{"formula": "tetragonal SrPdSb", "sg": "I4_1md, #109", "case": "neutral vacant antimony site, calculated in a cell of 30 atoms", "xc": "r²SCAN+SOC", "density of states within about 0.4 eV of the Fermi level [states/eV per atom]": 0.439}
{"formula": "monoclinic Ag2In2Te3Se", "sg": "Pc, #7", "xc": "HSE06 hybrid DFT", "energy of mixing from AgInSe2 and AgInTe2 in the Pna21 structure [meV/atom]": 4.247}
{"formula": "SrCaTe4", "sg": "P4/nbm", "case": "neutral Ca-on-Te antisite, 24-atom cell, from the pure elements", "xc": "MS0", "formation energy [eV]": -0.30}
{"formula": "orthorhombic La4Pt3Cu", "sg": "Pmm2, #25", "case": "neutral interstitial copper, 32-site supercell, all Δμ = 0 relative to the elemental phases", "xc": "r²SCAN+SOC", "remark": "doubtful: it includes the strain energy of another functional's geometry", "formation energy [eV]": 0.82}
{"formula": "orthorhombic Na3BaSr2AsSb2", "sg": "Amm2, #38", "xc": "MS0", "electron effective mass [electron masses]": 0.31}
{"formula": "trigonal Hf3Sn2S2Se8", "sg": "P-3m1, #164", "case": "neutral vacant selenium site (site 4 of 4), calculated in a cell of 45 atoms", "xc": "rVV10", "remark": "doubtful", "net spin moment of the cell [μB]": 0.191, "largest spin moment on one atom [μB]": 0.028}
{"formula": "rhombohedral Ge2BiGaTe5", "sg": "R3m, #160", "case": "aluminum incorporated on the germanium sublattice (site 1 of 2), x_Al = 12.5%", "xc": "DFT-LDA", "density of states within about 0.4 eV of the Fermi level [states/eV per atom]": 0.357}
{"formula": "CsCl-type RuSi", "xc": "r2SCAN meta-GGA", "lattice constant a [Å]": 2.912, "experiment": "a = 2.909 Å (CsCl type)"}